- gaseous Rh(NH2)2, name: diamidorhodium: G0W0@ωB97X-D3(BJ)//ωB97X-D3(BJ) (remark: not checked against measurements) BE of occupied level 13 (levels counted from the highest, degeneracies grouped) 16.2 eV, BE of occupied level 14 (levels counted from the highest, degeneracies grouped) 25.9 eV
- amorphous InGaZnO_x (In/Ga/Zn molar ratio 3/2/1), Zn atom (bonded to 4 O at 1.90 to 2.12 Å), defect-free, quenched sample 4: DFT (r2SCAN) (remark: such values missed their lab check; a learned potential made the glass) QCC C_Q for Zn-67 26.4 MHz, EFG tensor asymmetry 0.78
- SiH3SiH2 adsorbate on a tetragonal MoSi2(112) slab with Si termination and a pre-existing Br adlayer of 6.5 atoms nm⁻², 1.24 nm² cell: optB88-vdW//rev-vdW-DF2 (remark: the same calculation in rev-vdW-DF2 missed its lab check on clean surfaces; the surface itself rearranges; the layer rearranges into a higher form than its reference, and a lower one may exist; the layer has a lower arrangement that the search missed) formation energy (reference species: SiH4(g), H2(g)) -0.17 eV, adsorption energy difference from the bare surface (positive if weaker) 0.76 eV
- surface reaction Mo((CH3)3CN)2(N(CH3)2)2* -> Mo(CH3C(CH2)(CH3)N)((CH3)3CN)(N(CH3)2)2* + H* on CH3/Mo(321) at 5.4 CH3 per nm², 1.67 nm² cell: rev-vdW-DF2 (remark: this method missed its lab check on clean surfaces' barriers; the layer rearranges into a higher form than its reference, and a lower one may exist; an adsorbed state may be short-lived; the search may have missed a lower arrangement of the layer) activation energy from the adsorbed reactant 0.51 eV
- IrCl(ads) on (Al,Ir)-terminated IrAl(110) with I preadsorbed at 4.9 nm⁻², 1.02 nm² cell: rev-vdW-DF2 net adsorbate charge (Bader partitioning of the electron density) -1.24 e, adsorbate-induced work function change 0.09 eV, ω_max of the adsorbate (harmonic) 303 cm⁻¹
- 4H-silicon carbide, As–H complex (As_{Si}–H_{i}), on the quasi-cubic site of Si, net spin 0 μB at charge +2 and 1 μB at charge +1, in a metastable form at charge +2: DFT (r2SCAN) (remark: one charge is never the lowest (negative U); the pair isn't bound at some charges; one vibration describes it poorly; from an extrapolated curve; such values missed their lab check) SHR in charge state +1, from the geometry of charge state +2 17
- La-doped m-HfO2 (P21/c), 12.5 cat% La, with 3.12% compensating O vacancies, clamped to the polar phase's (001) plane at +2% biaxial strain, in its own lowest orientation, one quasi-random Hf28La4O62 cell: r2SCAN+rVV10 mean La charge state from Bader partitioning, positive for electron loss 2.14 e, mean Hf charge state from Bader partitioning, positive for electron loss 2.71 e, mean O charge state from Bader partitioning, positive for electron loss -1.36 e
- amorphous InGaZnO_x (In/Ga/Zn molar ratio 3/1/2), O atom (bonded to 2 In, 1 Ga and 1 Zn; 3.04 Å from the defect) at an O vacancy holding two H (charge 0; as two H on metals; the missing O was bonded to 4 In; nearest metals In at 2.1 Å, In at 2.2 Å, In at 2.5 Å, In at 2.5 Å and Ga at 3.6 Å): HSE06 on r2SCAN geometries (remark: such values missed their lab check; a learned potential made the glass) ¹⁷O QCC (C_Q) 4.16 MHz
- tetragonal SrTiO3 (space group I4/mcm), Pd on Ti's site, charge -1, spin 1/2, about C1 symmetry, nucleus: Sr with 12 O at 2.56 to 2.90 Å, 3.39 Å from the atom with the most spin: r2SCAN on HSE06 geometries (remark: some of the distortion may be the host's own; the isotropic part lacks core polarization) isotropic hyperfine interaction constant A_iso for ⁸⁷Sr 0.81 MHz, axial hyperfine constant b(⁸⁷Sr) (with A∥ = a + 2b) -0.03 MHz
- amorphous In-Zn-O with In:Zn = 5:1, O atom (neighbours In at 2.07 Å (which has 5 O), In at 2.10 Å (5 O), In at 2.12 Å (6 O), Zn at 2.19 Å (4 O)), defect-free, quenched sample 4: r2SCAN ΔSCF (remark: not checked against measurements; a learned potential made the glass) O 1s binding energy relative to the average for oxygen in the defect-free film 0.41 eV
- wurtzite ZnO (space group P63mc), Ag on Zn's site next to S on O's site, charge 0, spin 1/2, about C3v symmetry, nucleus: Zn with 4 O at 1.97 to 2.02 Å, 4.69 Å from the atom with the most spin: r2SCAN on HSE06 geometries (remark: the isotropic part lacks core polarization) isotropic hyperfine coupling constant of ⁶⁷Zn 3.61 MHz, ⁶⁷Zn dipolar hyperfine coupling T (A∥ = a_iso + 2T) 0.62 MHz
- AlAs (F-43m) with 6.25% of the As atoms replaced by Si (1.4×10²¹ cm⁻³), periodic array of neutral dopants, at the undoped r2SCAN lattice, no spin-orbit coupling: DFT (r2SCAN) (remark: not checked against measurements) hole Fermi energy Ev − EF of the undoped host at equal hole density in the rigid-band approximation 0.228 eV, rigid-band density of states at the Fermi level of the undoped host at the same hole concentration 9e+21 per eV per cm³
- amorphous InGaZnO_x (In/Ga/Zn molar ratio 1/3/6), defect-free: LAK ΔSCF on r2SCAN geometries (remark: such values missed their lab check; a learned potential made the glass) change in the mean O 1s − In 3d binding-energy difference relative to crystalline In2O3, highest of 8 quenched samples 0.39 eV, 1σ of Δ⟨EB(O 1s) − EB(In 3d)⟩ over 8 quenched samples 0.11 eV, Δ(mean ΔBE O 1s − Zn 2p) vs crystalline ZnO, mean of 8 quenched samples -0.25 eV, shift in mean EB(O 1s) − EB(Zn 2p) with respect to crystalline ZnO, lowest of 8 quenched samples -0.28 eV, change in the mean O 1s − Zn 2p binding-energy difference relative to crystalline ZnO, highest of 8 quenched samples -0.22 eV, 1σ of Δ⟨EB(O 1s) − EB(Zn 2p)⟩ over 8 quenched samples 0.02 eV
- amorphous In-Ga-O with In:Ga = 1:1, O atom (neighbours Ga at 1.84 Å (which has 3 O), In at 2.15 Å (6 O), In at 2.16 Å (5 O); 2.44 Å from the defect) at an O vacancy holding one H (charge -1; as H on metal; the missing O was bonded to 2 In and 1 Ga; nearest metals Ga at 1.5 Å, In at 1.8 Å, In at 2.3 Å, Ga at 3.0 Å and Ga at 3.3 Å): r2SCAN ΔSCF (remark: not checked against measurements; a learned potential made the glass; it may ionize in a larger cell; metals trap two of the electrons, and in HSE06 such forms are almost never as stable as charge +1; without the cell's charged background, about 0.2 eV higher per unit of positive charge) O 1s binding energy relative to the average for oxygen in the defect-free film -0.85 eV
- near-interface Ga dangling bond (three N neighbours) with an extra O, SiO2 on polar-face GaN, 0.7 Å into the GaN from interface 1, the Ga face, (0001), of GaN against SiO2: hybrid DFT (HSE06) (remark: one site in one model; the site was built around H, so may be tight; a lower structure may be missing; the passivant also bonds to other atoms; not checked against measurements) ΔE(passivation) with O2 molecules as the source or sink of atoms, for εF at midgap in GaN (negative values exothermic) -0.46 eV, passivation reaction energy (negative if exothermic) from H2O, releasing H2 (Fermi level at mid-gap of GaN) 2.16 eV
- Rh in place of one Ru atom 4.2 Å below the Al/Ru-terminated RuAl(110) surface: rev-vdW-DF2 vertical position of Rh above the clean surface's outermost atoms -4.22 Å, off-center displacement of Rh 0.00 Å, nearest-neighbor Rh–Al distance 2.59 Å, nearest-neighbor Rh–Ru distance 2.98 Å, Bader charge of the rhodium atom -1.87 e, maximum host-atom displacement 0.01 Å
- precursor complex in the gas-phase ligand metathesis of PtH3F3 with AlH3 giving PtH4F2 and AlH2F, triplet: ωB97X-D3(BJ) (remark: a species has a lower, rearranged form) entropy relative to the separated reactants at 298 K and 1 bar -170.6 J/(mol K)
- amorphous Ga-Zn-O with Ga:Zn = 1:5, Zn atom (bonded to 4 O; 2.52 Å from the defect) at an O vacancy holding two H (charge +2; as one H on metal and a hydroxyl; the missing O was bonded to 1 Ga and 3 Zn; nearest metals Ga at 1.8 Å, Zn at 1.9 Å, Zn at 2.5 Å, Ga at 3.2 Å and Zn at 3.2 Å): LAK on r2SCAN geometries (remark: such values missed their lab check; a learned potential made the glass) QCC C_Q for Zn-67 28.5 MHz
- gaseous MnCp(CO)(SMe2)⁺, sextet, cation of: carbonyl(cyclopentadienyl)(dimethyl sulfide)manganese: ωB97X-D3(BJ) (remark: a ground state's spin is unsure) sum of Hirshfeld spin populations on C and O of the carbonyl ligand 0.08, Hirshfeld spin population on the dimethyl sulfide ligand 0.10
- O dangling bond (back-bonded to two Al atoms) with added H near the amorphous Al2O3/monolayer MoS2 interface, 1.3 Å into the amorphous Al2O3 from interface 1: HISS (remark: one site in one model; the defect moves or rebonds away from this site; includes a wider rearrangement of the stack; its depth differs with its charge; a lower structure may be missing; not checked against measurements) Eb relative to an isolated H atom (positive if bound), EF at the valence-band maximum of monolayer MoS2 4.20 eV
- a-Al2O3 with OH coverage of 7.2 nm⁻², C atom (in a molecule with no bond to the surface; bonded to 3 H and C; one of 3 alike) of intact adsorbed (2,4-dimethylpentadienyl)(ethylcyclopentadienyl)ruthenium, coverage 0.90 per nm²: PBEsol ΔSCF on r2SCAN+rVV10 geometries (remark: not checked against measurements; one small patch, and a learned potential made the glass; the surface is metastable, as it has a lower form) core-level C 1s binding-energy shift (relative to C bonded to 3 H and C in gaseous Ru(EtCp)(dmpd), C-C 1.50 Å) -0.54 eV
- sinoite (disilicon dinitride oxide), F–N complex (F_{O}–N_{O}), charge +1, spin 1/2, about Cs symmetry, nucleus: F with 2 Si at 1.78 to 1.79 Å, part of the defect, 3.04 Å from the atom with the most spin: hybrid DFT (HSE06) (remark: in a test radical the isotropic part was over 25% off the all-electron value) smallest-magnitude principal value of the ¹⁹F hyperfine tensor -4.81 MHz, principal value of A(¹⁹F) with the second-largest magnitude -9.01 MHz, largest-magnitude principal value of the ¹⁹F hyperfine tensor -10.1 MHz, core contribution to the ¹⁹F Fermi-contact hyperfine coupling 0.65 MHz
- ferroelectric orthorhombic hafnia, Al–H complex (Al_{Hf}–H_{i}), charge +1, spin 1/2, about C1 symmetry, nucleus: O with 1 H at 0.98 Å, 1 Al at 1.94 Å and 2 Hf at 2.37 to 2.57 Å, 2.73 Å from the atom with the most spin: r2SCAN on HSE06 geometries (remark: a lower, rearranged state exists; the electron may be partly the host's own) ¹⁷O quadrupole coupling constant -4.90 MHz, spin density integrated over the atom's Voronoi cell 0.023 electrons
- the gas-phase dissociation AlCl2(NEt2) → AlCl(NEt2) + Cl: CCSD(T)//ωB97X-D3(BJ) (remark: not checked against measurements) bond dissociation energy D_0 5.12 eV